DFT results

ZnGe2O5 (Cmcm, No. 63) | SevenNet-l3i5 (machine-learned potential) | formation energy: -1.50 eV atom⁻¹
Hf3TiTe8 (P2/m, No. 10) | optB88-vdW | formation energy: -0.83 eV atom⁻¹
Bi4Sb2Te2S7, sheet | vdW-DF-C09 (remark: doubtful: it includes the strain energy of another functional's geometry) | formation energy: -0.28 eV atom⁻¹
Bi8O8Te3Se (C2/m, No. 12) | DFT-PBE (remark: doubtful: it includes the strain energy of another functional's geometry) | formation energy: -0.88 eV atom⁻¹
Mg3Zn2CdTe6 (P31m) | MACE-MPA-0 (machine-learned potential) | formation energy: -0.69 eV atom⁻¹
HfTi3N2 (Amm2, No. 38) | DFT-PBE (remark: doubtful: it includes the strain energy of another functional's geometry) | formation energy: -1.28 eV atom⁻¹
InP (P4/nmm), sheet, 1 layer | MACE-MPA-0 (machine-learned potential) (remark: doubtful: it includes the strain energy of another functional's geometry) | formation energy: 0.11 eV atom⁻¹
Mg4Si3GeN8 (P1, No. 1) | DFT-PBE | formation energy: -0.97 eV atom⁻¹
Li8PNH2 (I-4, No. 82) | vdW-DF2 | formation energy: -0.66 eV atom⁻¹
CsRbTeBr6 (F-43m, No. 216) | PBE+D3(BJ) (remark: doubtful: it includes the strain energy of another functional's geometry) | formation energy: -1.31 eV atom⁻¹
CeB2C2 (P4/mbm, No. 127) | LAK (remark: doubtful: it includes the strain energy of another functional's geometry) | formation energy: -0.57 eV atom⁻¹
RuCuAl4 (I422, No. 97) | DFT-PBEsol | formation energy: -0.32 eV atom⁻¹
Zr6CoAl2 (P-62m, No. 189) | DFT-PBE (remark: doubtful: it includes the strain energy of another functional's geometry) | formation energy: -0.35 eV atom⁻¹
HfCoNiSi2 (I-4m2, No. 119) | DFT (LDA) (remark: doubtful: it includes the strain energy of another functional's geometry) | formation energy: -0.83 eV atom⁻¹
HfSn2SiO8 (Pmmm, No. 47) | MACE-MPA-0 (machine-learned potential) | formation energy: -2.38 eV atom⁻¹
Co2Ni2HfZrSi4 (C222, No. 21) | DFT-PBEsol | formation energy: -0.84 eV atom⁻¹
Si3Ge5 (P-43m, No. 215) | rSCAN (remark: doubtful: it includes the strain energy of another functional's geometry) | formation energy: 0.02 eV atom⁻¹
Ca3PbI8 (P-3m1, No. 164) | r2SCAN+rVV10 | formation energy: -1.84 eV atom⁻¹
ZnGeAsP (I212121, No. 24) | PET-MAD-S 1.6 (machine-learned potential) | formation energy: -0.25 eV atom⁻¹
SnPbSi4Ge6 (Pm, No. 6) | DFT-PBEsol (remark: doubtful: it includes the strain energy of another functional's geometry) | formation energy: 0.10 eV atom⁻¹
Hf2SSe2Te (Pm, No. 6) | r2SCAN+D3(BJ) | formation energy: -1.49 eV atom⁻¹
WMoRu6 (P-6m2, No. 187) | SevenNet-l3i5 (machine-learned potential) | formation energy: -0.09 eV atom⁻¹
NbGe2 (I4/mmm, No. 139) | SevenNet-0 (machine-learned potential) | formation energy: -0.26 eV atom⁻¹ [experiment: NbGe2 (hexagonal, P6222): formation enthalpy = -87.1 kJ/mol (298 K, derived from disproportionation temperature and thermodynamic data)]
IrO2 (Pa-3, No. 205) | vdW-DF2 (remark: doubtful: it includes the strain energy of another functional's geometry) | formation energy: -0.98 eV atom⁻¹ [experiment: IrO2 (P42/mnm): formation enthalpy = -240.2 kJ/mol]
Ta2O5 (Pmmn, No. 59) | DFT-PBEsol | formation energy: -2.91 eV atom⁻¹ [experiment: Ta2O5 (phase not stated): formation enthalpy = -2050 kJ/mol (293 K)]
Al3InGa2P2Sb4 (C2, No. 5) | PET-MAD-S 1.6 (machine-learned potential) | formation energy: -0.32 eV atom⁻¹
TaNbN2 (Pmm2, No. 25) | DFT (LDA) | formation energy: -1.58 eV atom⁻¹
Rb2Pb2Cl3IBr2 (Pmm2, No. 25) | MACE-MPA-0 (machine-learned potential) | formation energy: -1.44 eV atom⁻¹
SbAsI6 (R3, No. 146) | PET-OMAD-S+D3(BJ) (machine-learned potential) | formation energy: -0.64 eV atom⁻¹
W2Ta2SeSTe6 (Pm, No. 6) | WC | formation energy: -0.28 eV atom⁻¹
marcasite FeTe2 (Pnnm) | DFT (LDA) | formation energy: -0.16 eV atom⁻¹ [experiment: formation enthalpy = -17.3 kcal/mol (ε, 298 K)]
cubic CaF2 | DFT-r2SCAN (remark: doubtful: it includes the strain energy of another functional's geometry) | formation energy: -4.26 eV atom⁻¹ [experiment: formation enthalpy = -1228 kJ/mol (fluorite, 298.15 K)]